When Li4Fe3V3W2O16 [P1] is calculated with r2SCAN+U, the mean Bader charge (Li) is 0.90 e, the mean Bader charge (Fe) is 1.59 e, the mean Bader charge (V) is 1.95 e, the mean Bader charge (W) is 3.18 e and the mean Bader charge (O) is -1.29 e. When Tc2C [P6_3/mmc, No. 194] is calculated with r²SCAN, the mean Bader charge (Tc) is 0.52 e and the mean Bader charge (C) is -1.04 e. When Ba2AuGa7 [P-4m2, No. 115] is calculated with r²SCAN, the mean Bader charge (Ba) is 1.23 e, the mean Bader charge (Au) is -0.96 e and the mean Bader charge (Ga) is -0.21 e. When Ba2MnMoO6 [R-3m, No. 166] is calculated with r2SCAN+U, the mean Bader charge (Ba) is 1.62 e, the mean Bader charge (Mn) is 1.54 e, the mean Bader charge (Mo) is 2.86 e and the mean Bader charge (O) is -1.27 e.